Compound & Symmetry & Case & Method & Result \\
\hline
Li2HgHF6 & C2/m & - & PBEsol & density of states within about 0.4 eV of the Fermi level 0.229 states/eV per atom \\
rhombohedral Mn₃GeC & R3̄m, No. 166 & Al incorporated on the Ge sublattice, 1 in every 7 substituted & r²SCAN & density of states within about 0.4 eV of the Fermi level 0.508 states/eV per atom; spin polarisation near the Fermi level -44.29 %; net spin moment of the cell 72.56 μB; largest spin moment on one atom 3.325 μB \\
tetragonal Sr₂TaNbO₆ & P4/mmm, No. 123 & neutral missing O atom (next to 1 Nb and 1 Ta), 30-atom simulation cell & OFR2 & density of states within about 0.4 eV of the Fermi level 0.252 states/eV per atom \\
Sn3Ge5 & Cm & Al substituting for Sn (site 3 of 3), 1 in 12 & LDA & density of states within about 0.4 eV of the Fermi level 0.124 states/eV per atom \\